{"formula": "BeCl₂", "sg": "P-3m1", "xc": "PBE+D3", "calculated direct gap Eg,dir [eV]": 6.250}
{"formula": "HV₂", "sg": "I4₁/amd", "case": "-1% biaxial strain in the (001) plane", "xc": "r2SCAN meta-GGA", "remark": "doubtful", "E_strained − E_unstrained [meV atom⁻¹]": 2.128}
{"formula": "ordered PbZr₀.₅Hf₀.₅O₃", "sg": "Fm-3m", "xc": "GGA-PBE", "average volume per atom [Å3/atom]": 14.5}
{"formula": "C₂TaTi", "sg": "Pmmn", "case": "+4.5% shear strain between [001] and [100]", "xc": "WC", "DOS within ~0.2 eV of EF [states/eV per atom]": 0.308}
{"formula": "WTi3Si4", "sg": "Pmm2", "xc": "PW91", "DOS within ~0.2 eV of EF [states/eV per atom]": 0.483}
{"formula": "AlNbO₄", "sg": "P-4m2", "xc": "r2SCAN meta-GGA", "remark": "doubtful", "me* [m_e]": 0.76}
{"formula": "ordered W₀.₂Mo₀.₈C", "sg": "Amm2", "case": "+1.6% biaxial strain in the (001) plane", "xc": "GGA-PBEsol", "maximum first-shell bond length around tungsten [angstrom]": 2.201, "out-of-plane strain ε⊥ for the (001) orientation [%]": -0.943}
{"formula": "CoCu", "sg": "P-6m2", "xc": "GGA-PBE", "unit-cell edge length a [angstrom]": 2.499, "lattice parameter c [angstrom]": 4.257, "mass density [g/cm³]": 8.834, "⟨dNN⟩ [angstrom]": 2.499}